post-perovskite CaPtO$_3$, temperature: 300 / DFT (r2SCAN) / max. principal κ$_L$ (300 K, BTE, r2SCAN) 46.50 W m-1 K-1 / direction-averaged phonon thermal conductivity of the isotopically pure crystal at 300 K from the Boltzmann transport equation with r2SCAN 27.32 W m-1 K-1 / Γ$_{4ph}$/Γ$_{total}$ of heat-carrying phonons at 300 K (r2SCAN, BTE) 4.7 % / phonon MFP at 50% of cumulative κ$_L$ at 300 K from the Boltzmann transport equation with r2SCAN 48.5 nm / r2SCAN phonon thermal conductivity in the a direction at 300 K from Boltzmann transport theory 46.50 W m-1 K-1 / lattice thermal conductivity along the b axis at 300 K (BTE, r2SCAN) 12.21 W m-1 K-1
CdTe$_2$ (space group Pa$\bar{3}$), temperature: 300 / r2SCAN+rVV10 / max. principal κ$_L$ (300 K, BTE, r2SCAN) 0.79 W m-1 K-1 / direction-averaged phonon thermal conductivity of the isotopically pure crystal at 300 K from the Boltzmann transport equation with r2SCAN 0.79 W m-1 K-1 / Γ$_{4ph}$/Γ$_{total}$ of heat-carrying phonons at 300 K (r2SCAN, BTE) 13.4 % / phonon MFP at 50% of cumulative κ$_L$ at 300 K from the Boltzmann transport equation with r2SCAN 16.8 nm / r2SCAN phonon thermal conductivity in the a direction at 300 K from Boltzmann transport theory 0.79 W m-1 K-1 / lattice thermal conductivity along the b axis at 300 K (BTE, r2SCAN) 0.79 W m-1 K-1
TlGaAl$_2$S$_5$ (space group Pna2$_1$), temperature: 300 / DFT (r2SCAN) / max. principal κ$_L$ (300 K, BTE, r2SCAN) 0.60 W m-1 K-1 / direction-averaged phonon thermal conductivity of the isotopically pure crystal at 300 K from the Boltzmann transport equation with r2SCAN 0.48 W m-1 K-1 / Γ$_{4ph}$/Γ$_{total}$ of heat-carrying phonons at 300 K (r2SCAN, BTE) 23.0 % / phonon MFP at 50% of cumulative κ$_L$ at 300 K from the Boltzmann transport equation with r2SCAN 1.3 nm / r2SCAN phonon thermal conductivity in the a direction at 300 K from Boltzmann transport theory 0.36 W m-1 K-1 / lattice thermal conductivity along the b axis at 300 K (BTE, r2SCAN) 0.45 W m-1 K-1
ZnGa$_2$SnP$_4$ (space group I$\bar{4}$2m), temperature: 300, grain: 20 / DFT (r2SCAN) / max. principal κ$_L$ (300 K, BTE, r2SCAN) 50.92 W m-1 K-1 / direction-averaged phonon thermal conductivity of the isotopically pure crystal at 300 K from the Boltzmann transport equation with r2SCAN 57.26 W m-1 K-1 / Γ$_{4ph}$/Γ$_{total}$ of heat-carrying phonons at 300 K (r2SCAN, BTE) 13.0 % / phonon MFP at 50% of cumulative κ$_L$ at 300 K from the Boltzmann transport equation with r2SCAN 537.5 nm / r2SCAN phonon thermal conductivity in the a direction at 300 K from Boltzmann transport theory 50.92 W m-1 K-1 / lattice thermal conductivity along the b axis at 300 K (BTE, r2SCAN) 50.92 W m-1 K-1
LaCuO$_2$ (space group Pnma) / DFT (r2SCAN) / max. principal κ$_L$ (300 K, BTE, r2SCAN) 5.55 W m-1 K-1
AlSiCN (space group P3m1), temperature: 300 / DFT (r2SCAN) / max. principal κ$_L$ (300 K, BTE, r2SCAN) 325.73 W m-1 K-1 / direction-averaged phonon thermal conductivity of the isotopically pure crystal at 300 K from the Boltzmann transport equation with r2SCAN 302.65 W m-1 K-1 / Γ$_{4ph}$/Γ$_{total}$ of heat-carrying phonons at 300 K (r2SCAN, BTE) 1.5 % / phonon MFP at 50% of cumulative κ$_L$ at 300 K from the Boltzmann transport equation with r2SCAN 418.5 nm / r2SCAN phonon thermal conductivity in the a direction at 300 K from Boltzmann transport theory 325.73 W m-1 K-1 / lattice thermal conductivity along the b axis at 300 K (BTE, r2SCAN) 325.73 W m-1 K-1
CsTe$_2$O$_6$ (space group R$\bar{3}$m), temperature: 300 / DFT (r2SCAN) / max. principal κ$_L$ (300 K, BTE, r2SCAN) 2.58 W m-1 K-1 / direction-averaged phonon thermal conductivity of the isotopically pure crystal at 300 K from the Boltzmann transport equation with r2SCAN 2.57 W m-1 K-1 / Γ$_{4ph}$/Γ$_{total}$ of heat-carrying phonons at 300 K (r2SCAN, BTE) 17.1 % / phonon MFP at 50% of cumulative κ$_L$ at 300 K from the Boltzmann transport equation with r2SCAN 11.1 nm / r2SCAN phonon thermal conductivity in the a direction at 300 K from Boltzmann transport theory 2.58 W m-1 K-1 / lattice thermal conductivity along the b axis at 300 K (BTE, r2SCAN) 2.58 W m-1 K-1
YAl3O6 (space group C2/m), temperature: 300, grain: 20 / DFT (r2SCAN) / max. principal κ$_L$ (300 K, BTE, r2SCAN) 16.78 W m-1 K-1 / direction-averaged phonon thermal conductivity of the isotopically pure crystal at 300 K from the Boltzmann transport equation with r2SCAN 15.61 W m-1 K-1 / Γ$_{4ph}$/Γ$_{total}$ of heat-carrying phonons at 300 K (r2SCAN, BTE) 3.1 % / phonon MFP at 50% of cumulative κ$_L$ at 300 K from the Boltzmann transport equation with r2SCAN 18.5 nm / r2SCAN phonon thermal conductivity in the a direction at 300 K from Boltzmann transport theory 16.75 W m-1 K-1 / lattice thermal conductivity along the b axis at 300 K (BTE, r2SCAN) 16.07 W m-1 K-1